{"compound": "CrCu₂Se₄", "space_group": "P-42m", "method": "r²SCAN+rVV10", "theoretical direct gap Eg^dir [eV]": 0.31}